Simulation summary

When hexagonal Ir2Mg3RuSn3 (P-62m) is calculated with r2SCAN, the CIE L* is 76, the a* is -4, the b* (CIELAB color) is 11 and the metric chroma C*_ab is 11.
When tetragonal MnPt2Rh5 (I4/mmm) is calculated with r2SCAN, the V/N is 14.1 Å^3/atom.